Calculated properties

Crystal  Space group  Theory  Result
Hf6TlGaN  F-43m  r2SCAN  volume per atom 18.8 Å³ per atom
Ca2RuSbO6  C2/m  HSE06  computed E_gap 1.72 eV